First-principles data

Al3N8Ta3 [P-6] | SevenNet-l3i5 (machine-learned potential) | elastic constant C44: 36.76 GPa | Poisson's ratio (Hill average): 0.378 | longitudinal speed of sound in a polycrystal: 5.345 km/s | transverse speed of sound in a polycrystal: 2.365 km/s | elastic Debye temperature: 328.1 K
HfRuN2 [P-6m2], on the lattice of HfZrN2 | PW91 | theoretical band gap: 0.00 eV
sinoite (disilicon dinitride oxide), uniaxial strain ∥ [010]: +1% | PBE (remark: without LO-TO splitting) | top optical phonon: 1043 cm-1
AgCuSe (copper silver selenide) [Cmcm] | PBEsol | longest distance from Cu to its first shell of neighbours: 2.389 Å